Simulation summary

[LDA] TiTaC in P3m1, neutral C vacancy, 27-atom cell, from the pure elements (remark: doubtful: it includes the strain energy of another functional's geometry): formation energy = 2.55 eV
[LDA] In3AlAs4 in R3m, neutral As vacancy (site 6 of 8), 48-atom cell, from the pure elements (remark: doubtful: it includes the strain energy of another functional's geometry): formation energy = 2.54 eV